Relaxed structures from a DFT study of RuSi (Pm-3m); under a constant hydrostatic tension of 2 GPa, in tension along [100]

They can include metastable forms, forms that only their symmetry keeps from distorting, and reference structures, such as a clean host or a free molecule. Many lattices were held, and may come from another functional.

The crystal (RuSi), relaxed in r2SCAN with its tensile strain held at 1% and its other strains free, under a hydrostatic tension of 2 GPa:
{"group": "P4/mmm", "cell": {"a": 2.914, "c": 2.95}, "sites": [["Ru", "1a", 0, 0, 0], ["Si", "1d", 0.5, 0.5, 0.5]]}

The crystal (RuSi), relaxed in r2SCAN with its tensile strain held at 2.5% and its other strains free, under a hydrostatic tension of 2 GPa:
{"group": "P4/mmm", "cell": {"a": 2.905, "c": 2.993}, "sites": [["Ru", "1a", 0, 0, 0], ["Si", "1d", 0.5, 0.5, 0.5]]}

The crystal (RuSi), relaxed in r2SCAN with its tensile strain held at 5% and its other strains free, under a hydrostatic tension of 2 GPa:
{"group": "P4/mmm", "cell": {"a": 2.892, "c": 3.066}, "sites": [["Ru", "1a", 0, 0, 0], ["Si", "1d", 0.5, 0.5, 0.5]]}

The crystal (RuSi), relaxed in r2SCAN with its tensile strain held at 7.5% and its other strains free, under a hydrostatic tension of 2 GPa:
{"group": "P4/mmm", "cell": {"a": 2.875, "c": 3.139}, "sites": [["Ru", "1a", 0, 0, 0], ["Si", "1d", 0.5, 0.5, 0.5]]}

The crystal (RuSi), relaxed in r2SCAN with its tensile strain held at 10% and its other strains free, under a hydrostatic tension of 2 GPa:
{"group": "P4/mmm", "cell": {"a": 2.853, "c": 3.212}, "sites": [["Ru", "1a", 0, 0, 0], ["Si", "1d", 0.5, 0.5, 0.5]]}

The crystal (RuSi), relaxed in r2SCAN with its tensile strain held at 12.5% and its other strains free, under a hydrostatic tension of 2 GPa:
{"group": "P4/mmm", "cell": {"a": 2.826, "c": 3.285}, "sites": [["Ru", "1a", 0, 0, 0], ["Si", "1d", 0.5, 0.5, 0.5]]}

The crystal (RuSi), relaxed in r2SCAN with its tensile strain held at 15% and its other strains free, under a hydrostatic tension of 2 GPa:
{"group": "P4/mmm", "cell": {"a": 2.798, "c": 3.358}, "sites": [["Ru", "1a", 0, 0, 0], ["Si", "1d", 0.5, 0.5, 0.5]]}

The crystal (RuSi), relaxed in r2SCAN with its tensile strain held at 8.75% and its other strains free, under a hydrostatic tension of 2 GPa:
{"group": "P4/mmm", "cell": {"a": 2.864, "c": 3.176}, "sites": [["Ru", "1a", 0, 0, 0], ["Si", "1d", 0.5, 0.5, 0.5]]}

The crystal (RuSi), relaxed in r2SCAN with its tensile strain held at 10.92% and its other strains free, under a hydrostatic tension of 2 GPa:
{"group": "P4/mmm", "cell": {"a": 2.843, "c": 3.239}, "sites": [["Ru", "1a", 0, 0, 0], ["Si", "1d", 0.5, 0.5, 0.5]]}

The crystal (RuSi), relaxed in PBEsol with its tensile strain held at 1% and its other strains free, under a hydrostatic tension of 2 GPa:
{"group": "P4/mmm", "cell": {"a": 2.912, "c": 2.947}, "sites": [["Ru", "1a", 0, 0, 0], ["Si", "1d", 0.5, 0.5, 0.5]]}

The crystal (RuSi), relaxed in PBEsol with its tensile strain held at 2.5% and its other strains free, under a hydrostatic tension of 2 GPa:
{"group": "P4/mmm", "cell": {"a": 2.903, "c": 2.991}, "sites": [["Ru", "1a", 0, 0, 0], ["Si", "1d", 0.5, 0.5, 0.5]]}

The crystal (RuSi), relaxed in PBEsol with its tensile strain held at 5% and its other strains free, under a hydrostatic tension of 2 GPa:
{"group": "P4/mmm", "cell": {"a": 2.889, "c": 3.064}, "sites": [["Ru", "1a", 0, 0, 0], ["Si", "1d", 0.5, 0.5, 0.5]]}

The crystal (RuSi), relaxed in PBEsol with its tensile strain held at 7.5% and its other strains free, under a hydrostatic tension of 2 GPa:
{"group": "P4/mmm", "cell": {"a": 2.872, "c": 3.137}, "sites": [["Ru", "1a", 0, 0, 0], ["Si", "1d", 0.5, 0.5, 0.5]]}

The crystal (RuSi), relaxed in PBEsol with its tensile strain held at 8.75% and its other strains free, under a hydrostatic tension of 2 GPa:
{"group": "P4/mmm", "cell": {"a": 2.86, "c": 3.174}, "sites": [["Ru", "1a", 0, 0, 0], ["Si", "1d", 0.5, 0.5, 0.5]]}

The crystal (RuSi), relaxed in PBEsol with its tensile strain held at 12.5% and its other strains free, under a hydrostatic tension of 2 GPa:
{"group": "P4/mmm", "cell": {"a": 2.819, "c": 3.283}, "sites": [["Ru", "1a", 0, 0, 0], ["Si", "1d", 0.5, 0.5, 0.5]]}

The crystal (RuSi), relaxed in PBEsol with its tensile strain held at 10% and its other strains free, under a hydrostatic tension of 2 GPa:
{"group": "P4/mmm", "cell": {"a": 2.847, "c": 3.21}, "sites": [["Ru", "1a", 0, 0, 0], ["Si", "1d", 0.5, 0.5, 0.5]]}

The crystal (RuSi), relaxed in RPBE with its tensile strain held at 1% and its other strains free, under a hydrostatic tension of 2 GPa:
{"group": "P4/mmm", "cell": {"a": 2.951, "c": 2.986}, "sites": [["Ru", "1a", 0, 0, 0], ["Si", "1d", 0.5, 0.5, 0.5]]}

The crystal (RuSi), relaxed in RPBE with its tensile strain held at 2.5% and its other strains free, under a hydrostatic tension of 2 GPa:
{"group": "P4/mmm", "cell": {"a": 2.942, "c": 3.03}, "sites": [["Ru", "1a", 0, 0, 0], ["Si", "1d", 0.5, 0.5, 0.5]]}

The crystal (RuSi), relaxed in RPBE with its tensile strain held at 5% and its other strains free, under a hydrostatic tension of 2 GPa:
{"group": "P4/mmm", "cell": {"a": 2.928, "c": 3.104}, "sites": [["Ru", "1a", 0, 0, 0], ["Si", "1d", 0.5, 0.5, 0.5]]}

The crystal (RuSi), relaxed in RPBE with its tensile strain held at 7.5% and its other strains free, under a hydrostatic tension of 2 GPa:
{"group": "P4/mmm", "cell": {"a": 2.912, "c": 3.178}, "sites": [["Ru", "1a", 0, 0, 0], ["Si", "1d", 0.5, 0.5, 0.5]]}

The crystal (RuSi), relaxed in RPBE with its tensile strain held at 8.75% and its other strains free, under a hydrostatic tension of 2 GPa:
{"group": "P4/mmm", "cell": {"a": 2.901, "c": 3.215}, "sites": [["Ru", "1a", 0, 0, 0], ["Si", "1d", 0.5, 0.5, 0.5]]}

The crystal (RuSi), relaxed in RPBE with its tensile strain held at 12.5% and its other strains free, under a hydrostatic tension of 2 GPa:
{"group": "P4/mmm", "cell": {"a": 2.86, "c": 3.326}, "sites": [["Ru", "1a", 0, 0, 0], ["Si", "1d", 0.5, 0.5, 0.5]]}

The crystal (RuSi), relaxed in RPBE with its tensile strain held at 10% and its other strains free, under a hydrostatic tension of 2 GPa:
{"group": "P4/mmm", "cell": {"a": 2.888, "c": 3.252}, "sites": [["Ru", "1a", 0, 0, 0], ["Si", "1d", 0.5, 0.5, 0.5]]}
